Simulation summary

Q: What does r2SCAN meta-GGA give for Sc<sub>3</sub>Hf<sub>4</sub>ZrN<sub>8</sub> in R-3m?
A: The average QTAIM atomic volume of Sc is 8.9 Å3, the average QTAIM atomic volume of Hf is 10.9 Å3, the average QTAIM atomic volume of Zr is 11.5 Å3 and the average QTAIM atomic volume of N is 12.9 Å3.

Q: What does r2SCAN meta-GGA give for Ni<sub>5</sub>ZnAl<sub>2</sub> in I4/mmm?
A: The average QTAIM atomic volume of Ni is 13.7 Å3, the average QTAIM atomic volume of Zn is 11.0 Å3 and the average QTAIM atomic volume of Al is 5.4 Å3.

Task: estimate the r2SCAN+rVV10 result for Tl<sub>4</sub>Sc<sub>3</sub>PaTe<sub>8</sub> in R-3m.
Answer: average QTAIM atomic volume of Tl 31.3 Å3, average QTAIM atomic volume of Sc 12.4 Å3, average QTAIM atomic volume of Pa 23.4 Å3 and average QTAIM atomic volume of Te 40.9 Å3

Task: estimate the r2SCAN meta-GGA result for Ti<sub>6</sub>Co<sub>2</sub>Zn in Immm.
Answer: average QTAIM atomic volume of Ti 13.1 Å3, average QTAIM atomic volume of Co 19.0 Å3 and average QTAIM atomic volume of Zn 21.7 Å3

Q: What does r2SCAN+rVV10 give for K<sub>2</sub>LaYS<sub>4</sub> in P2/m?
A: The average QTAIM atomic volume of K is 21.1 Å3, the average QTAIM atomic volume of La is 21.0 Å3, the average QTAIM atomic volume of Y is 14.9 Å3 and the average QTAIM atomic volume of S is 34.7 Å3.

Task: estimate the r2SCAN meta-GGA result for BaY<sub>2</sub>In<sub>2</sub> in P4/mbm.
Answer: average QTAIM atomic volume of Ba 30.2 Å3, average QTAIM atomic volume of Y 20.5 Å3 and average QTAIM atomic volume of In 41.8 Å3

Task: estimate the r2SCAN meta-GGA result for LiTaSiO<sub>5</sub> in C2/c.
Answer: average QTAIM atomic volume of Li 3.4 Å3, average QTAIM atomic volume of Ta 8.8 Å3, average QTAIM atomic volume of Si 2.8 Å3 and average QTAIM atomic volume of O 16.1 Å3

Task: estimate the r2SCAN+rVV10 result for K<sub>12</sub>PaO<sub>7</sub> in R-3.
Answer: average QTAIM atomic volume of K 35.5 Å3, average QTAIM atomic volume of Pa 16.2 Å3 and average QTAIM atomic volume of O 21.0 Å3

Q: What does r2SCAN meta-GGA give for Sc<sub>3</sub>Ru<sub>2</sub>RhSn<sub>3</sub> in P-62m?
A: The average QTAIM atomic volume of Sc is 11.0 Å3, the average QTAIM atomic volume of Ru is 24.4 Å3, the average QTAIM atomic volume of Rh is 20.4 Å3 and the average QTAIM atomic volume of Sn is 21.7 Å3.

Q: What does r2SCAN+U give for AgVP2O7 in P21/c?
A: The average QTAIM atomic volume of Ag is 19.5 Å3, the average QTAIM atomic volume of V is 7.9 Å3, the average QTAIM atomic volume of P is 2.8 Å3 and the average QTAIM atomic volume of O is 14.1 Å3.

Task: estimate the r2SCAN+U result for Fe3O2(BO3) in P2/m.
Answer: average QTAIM atomic volume of Fe 8.8 Å3, average QTAIM atomic volume of B 1.6 Å3 and average QTAIM atomic volume of O 12.4 Å3

Q: What does r2SCAN meta-GGA give for Na<sub>2</sub>LiGaAs<sub>2</sub> in Cmce?
A: The average QTAIM atomic volume of Na is 10.3 Å3, the average QTAIM atomic volume of Li is 3.6 Å3, the average QTAIM atomic volume of Ga is 17.0 Å3 and the average QTAIM atomic volume of As is 41.1 Å3.

Q: What does r2SCAN+rVV10 give for AgAlP2Se6 in C2?
A: The average QTAIM atomic volume of Ag is 19.3 Å3, the average QTAIM atomic volume of Al is 5.8 Å3, the average QTAIM atomic volume of P is 14.9 Å3 and the average QTAIM atomic volume of Se is 30.1 Å3.

Task: estimate the r2SCAN+rVV10 result for EuYbHg<sub>2</sub>Bi<sub>4</sub> in I4mm.
Answer: average QTAIM atomic volume of Eu 20.8 Å3, average QTAIM atomic volume of Yb 17.9 Å3, average QTAIM atomic volume of Hg 27.2 Å3 and average QTAIM atomic volume of Bi 32.4 Å3

Task: estimate the r2SCAN meta-GGA result for ordered Na<sub>0.5</sub>Li<sub>0.5</sub>ZnF<sub>3</sub> in C2/c.
Answer: average QTAIM atomic volume of Na 8.6 Å3, average QTAIM atomic volume of Li 3.0 Å3, average QTAIM atomic volume of Zn 10.7 Å3 and average QTAIM atomic volume of F 16.8 Å3

Task: estimate the r2SCAN meta-GGA result for WRh<sub>6</sub>Sn in P4/mmm.
Answer: average QTAIM atomic volume of W 12.8 Å3, average QTAIM atomic volume of Rh 14.9 Å3 and average QTAIM atomic volume of Sn 14.5 Å3

Q: What does r2SCAN meta-GGA give for La<sub>2</sub>CoN<sub>2</sub> in I4/mmm?
A: The average QTAIM atomic volume of La is 20.3 Å3, the average QTAIM atomic volume of Co is 16.9 Å3 and the average QTAIM atomic volume of N is 14.3 Å3.

Task: estimate the r2SCAN meta-GGA result for Y<sub>5</sub>Ag in P4/mmm.
Answer: average QTAIM atomic volume of Y 28.7 Å3 and average QTAIM atomic volume of Ag 33.3 Å3

Q: What does r2SCAN+rVV10 give for C7H11N3O4 in P21?
A: The average QTAIM atomic volume of C is 7.2 Å3, the average QTAIM atomic volume of H is 6.0 Å3, the average QTAIM atomic volume of O is 15.2 Å3 and the average QTAIM atomic volume of N is 15.1 Å3.

Q: What does r2SCAN meta-GGA give for NiCu<sub>5</sub>Zn in Cm?
A: The average QTAIM atomic volume of Ni is 11.6 Å3, the average QTAIM atomic volume of Cu is 11.5 Å3 and the average QTAIM atomic volume of Zn is 11.4 Å3.

Task: estimate the r2SCAN meta-GGA result for Y6Ru5Ga in Immm.
Answer: average QTAIM atomic volume of Y 14.7 Å3, average QTAIM atomic volume of Ru 25.7 Å3 and average QTAIM atomic volume of Ga 23.9 Å3

Task: estimate the r2SCAN meta-GGA result for K<sub>2</sub>CaZn<sub>2</sub>O<sub>4</sub> in C2/m.
Answer: average QTAIM atomic volume of K 19.6 Å3, average QTAIM atomic volume of Ca 11.5 Å3, average QTAIM atomic volume of Zn 10.7 Å3 and average QTAIM atomic volume of O 16.5 Å3

Q: What does r2SCAN meta-GGA give for K<sub>3</sub>ErSi<sub>3</sub>O<sub>8</sub>(OH)<sub>2</sub> in Pnma?
A: The average QTAIM atomic volume of K is 20.0 Å3, the average QTAIM atomic volume of Er is 12.8 Å3, the average QTAIM atomic volume of H is 1.4 Å3, the average QTAIM atomic volume of Si is 2.8 Å3 and the average QTAIM atomic volume of O is 17.4 Å3.

Q: What does r2SCAN meta-GGA give for KTlRhF6 in P312?
A: The average QTAIM atomic volume of K is 21.2 Å3, the average QTAIM atomic volume of Tl is 27.6 Å3, the average QTAIM atomic volume of Rh is 11.1 Å3 and the average QTAIM atomic volume of F is 16.3 Å3.

Q: What does r2SCAN meta-GGA give for LiSrMgAu<sub>2</sub> in I-4m2?
A: The average QTAIM atomic volume of Li is 3.7 Å3, the average QTAIM atomic volume of Sr is 19.7 Å3, the average QTAIM atomic volume of Mg is 8.4 Å3 and the average QTAIM atomic volume of Au is 40.7 Å3.

Task: estimate the r2SCAN+rVV10 result for HfSnO<sub>3</sub> in R-3.
Answer: average QTAIM atomic volume of Hf 9.9 Å3, average QTAIM atomic volume of Sn 27.4 Å3 and average QTAIM atomic volume of O 15.4 Å3

Q: What does r2SCAN+rVV10 give for C18H20Cu2I2N2O4S2 in P-1?
A: The average QTAIM atomic volume of I is 43.2 Å3.

Q: What does r2SCAN meta-GGA give for Pr3SiN3Se2 in R-3?
A: The average QTAIM atomic volume of Pr is 19.9 Å3, the average QTAIM atomic volume of Si is 3.3 Å3, the average QTAIM atomic volume of N is 17.0 Å3 and the average QTAIM atomic volume of Se is 35.7 Å3.

Task: estimate the r2SCAN meta-GGA result for V<sub>3</sub>Al<sub>2</sub>C in P4<sub>1</sub>32.
Answer: average QTAIM atomic volume of V 11.0 Å3, average QTAIM atomic volume of Al 12.4 Å3 and average QTAIM atomic volume of C 11.2 Å3

Q: What does r2SCAN meta-GGA give for Mn<sub>4</sub>GaSnC<sub>2</sub> in P-6m2?
A: The average QTAIM atomic volume of Mn is 10.1 Å3, the average QTAIM atomic volume of Ga is 17.3 Å3, the average QTAIM atomic volume of Sn is 21.6 Å3 and the average QTAIM atomic volume of C is 10.0 Å3.

Q: What does r2SCAN+rVV10 give for BaAuSbSe<sub>3</sub> in P2<sub>1</sub>/m?
A: The average QTAIM atomic volume of Ba is 26.9 Å3, the average QTAIM atomic volume of Au is 22.1 Å3, the average QTAIM atomic volume of Sb is 21.4 Å3 and the average QTAIM atomic volume of Se is 31.6 Å3.

Task: estimate the r2SCAN meta-GGA result for La<sub>3</sub>NiGaS<sub>7</sub> in P6<sub>3</sub>.
Answer: average QTAIM atomic volume of La 20.7 Å3, average QTAIM atomic volume of Ni 10.7 Å3, average QTAIM atomic volume of Ga 11.8 Å3 and average QTAIM atomic volume of S 26.9 Å3